{"formula": "CuMnO2", "sg": "P-1", "xc": "vdW-DF-cx", "magnetic moment [μB per atom]": 0.00}
{"formula": "Ta₅Fe", "sg": "Cmmm", "case": "AFM stacking of FM (110) layers", "xc": "r²SCAN", "magnetic moment [μB per atom]": 0.00}
{"formula": "FeCu₁₂In₃", "sg": "P4/mmm", "case": "ε = +4.5% along [100], all other strain components zero", "xc": "HSE12s", "magnetic moment [μB per atom]": 0.22}
{"formula": "Cd₅CrNi₂O₈", "sg": "P4/mmm", "case": "in the Mg₅CrNi₂O₈ lattice", "xc": "GGA-PBEsol", "magnetic moment [μB per atom]": 0.32}
{"formula": "NiAg₂CuO₄", "sg": "P2/m", "xc": "vdW-DF", "remark": "doubtful: the run may have ended in a false, metastable or unconverged electronic or spin state", "magnetic moment [μB per atom]": 0.07}
{"formula": "Fe₁₀CoPd", "sg": "C2/m", "case": "+1% [010] uniaxial strain", "xc": "r2SCAN+rVV10", "magnetic moment [μB per atom]": 2.49}
{"formula": "V₄Fe₇RhSi₄", "sg": "P4̄3m", "case": "in the Mn₄Fe₇RhSi₄ lattice", "xc": "DFT-LDA", "magnetic moment [μB per atom]": 0.25}
{"formula": "PuCo₃", "sg": "R3̄m", "xc": "r²SCAN", "magnetic moment [μB per atom]": 1.96}
{"formula": "Na₂ScTiO₄", "sg": "P2/m", "case": "+2.4% (001) biaxial strain", "xc": "HSE", "magnetic moment [μB per atom]": 0.12}
{"formula": "BaLa2Mn2O7", "sg": "Cmcm", "xc": "PBE+U", "magnetic moment [μB per atom]": 0.67}
{"formula": "SnNi₅", "sg": "P6̄2m", "xc": "DFT-LDA", "magnetic moment [μB per atom]": 0.00}
{"formula": "neptunyl fluoride", "sg": "R3̄m", "case": "+3% [112̄0] uniaxial strain", "xc": "LDA+U", "magnetic moment [μB per atom]": 0.20}
{"formula": "CrInTe₄", "sg": "P2/m", "case": "-4.5% [010] uniaxial strain", "xc": "r²SCAN", "magnetic moment [μB per atom]": 0.00}
{"formula": "MnRh₂In", "sg": "P4/mmm", "case": "+1% (001) biaxial strain", "xc": "rMS-RPBEl", "magnetic moment [μB per atom]": 1.14}
{"formula": "NdRu₂AsP", "sg": "I4mm", "case": "in the LaRu₂AsP lattice", "xc": "GGA-PBEsol", "magnetic moment [μB per atom]": 0.71}
{"formula": "FePdTi₂", "sg": "P4/mmm", "xc": "rMS-RPBEl", "magnetic moment [μB per atom]": 0.06}
{"formula": "UFeS₃", "sg": "Cmcm", "case": "ε = +2.4% along [001], all other strain components zero", "xc": "GGA-PBEsol", "magnetic moment [μB per atom]": 0.40}
{"formula": "OsTlBr₆", "sg": "R3̄m", "case": "-1.5% [112̄0] uniaxial strain", "xc": "HSE", "magnetic moment [μB per atom]": 0.00}
{"formula": "Ti₂CoPt₂CuAl₂", "sg": "P4̄m2", "xc": "DFT-LDA", "remark": "not the ground state", "magnetic moment [μB per atom]": 0.18}
{"formula": "VPd₆In", "sg": "P4/mmm", "case": "at 10 GPa", "xc": "TM", "magnetic moment [μB per atom]": 0.06}
{"formula": "CoC₄N₂H₄Br₂", "sg": "Cmmm", "case": "in the CoC₄N₂H₄Cl₂ lattice", "xc": "r2SCAN+rVV10", "magnetic moment [μB per atom]": 0.08}
{"formula": "MnFe₃Pd₃Ni", "sg": "Pmm2", "case": "+1.6% (001) biaxial strain", "xc": "GGA-PBEsol", "magnetic moment [μB per atom]": 1.72}
{"formula": "Ti₂Nb₂CoAl₇", "sg": "Imm2", "xc": "r²SCAN", "magnetic moment [μB per atom]": 0.13}
{"formula": "Nb2Ti3N5", "sg": "P-6m2", "case": "on the lattice of Nb2Mo3N5", "xc": "GGA-PBEsol", "magnetic moment [μB per atom]": 0.13}